Within r2SCAN+rVV10 shifted to the HSE06 gap, Au2InSbSe4 in P1 is found to have a computed onset above band gap of 0.58 eV, an onset of direct absorption at 10 per μm of 2.17 eV, a direct absorption at 589 nm of 7.6 per μm and an efficiency of an ideal solar cell 0.5 μm thick by direct absorption of 17.0 %.
Within r2SCAN, CaPt6Ga4 intermetallic in P-6m2 is found to have a formation energy of -0.81 eV/atom.
Iridium-193 Mössbauer spectra of CaIrAsO6 in P-31c was studied in r2SCAN, where its isomer shift against Ir metal (Ir) equals -0.01 mm/s.
Within r2SCAN, HfTi3Mn8 in P3m1 is found to have a mean Bader charge (Hf) of 1.18 e, a mean Bader charge (Ti) of 1.17 e and a mean Bader charge (Mn) of -0.59 e.
Within r2SCAN, Sr2InVO6 in Fm-3m is found to have a bulk over shear modulus of 2.02, a longitudinal sound speed of 6.95 km/s, a transverse sound speed of 3.80 km/s, a mean sound speed of 4.24 km/s, a Debye temperature of 542 K and a minimum lattice thermal conductivity of 1.5 W/(m K).
C13H9N3O2 in P21 was studied in r2SCAN+rVV10, where its gap slope with pressure equals -112 meV/GPa, its computed gap slope with log volume equals 1.37 eV, its computed least direct gap slope with log volume equals 1.37 eV and its hydrostatic bulk modulus equals 12.2 GPa.
RbZr2Se6 (rubidium zirconium selenide) in Immm was studied in r2SCAN+rVV10, where its mean Bader charge (Rb) equals 0.81 e, its mean Bader charge (Zr) equals 1.98 e and its mean Bader charge (Se) equals -0.80 e.
Within r2SCAN, Nd2As4O9 in P-1 is found to have an electrons per atom (filled shells, Nd 5d) of 1.1, a band centre from the valence band top (filled shells, Nd 5d) of -3.38 eV, an electrons per atom (filled shells, As 4s) of 1.3, a band centre from the valence band top (filled shells, As 4s) of -6.95 eV, an electrons per atom (filled shells, As 4p) of 1.8 and a band centre from the valence band top (filled shells, As 4p) of -3.75 eV.